Calculated properties

Crystal; Space group; Case; Theory; Result
CsGaSeTe; No. 25; on the lattice of CsScSeTe; DFT-PBE; calculated E_g 0.0 eV
La2TiScO6; P4/mmm; -; DFT-PBEsol; density of states within about 0.2 eV of the Fermi energy 0.396 states/eV per atom